We ran r²SCAN on CaBa4Ge (space group P4/mmm, No. 123) and found that its mass per unit volume is 3.68 g/cm^3, its E_coh per atom is 2.70 eV per atom and its DOS at the Fermi level is 0.58 per eV per atom.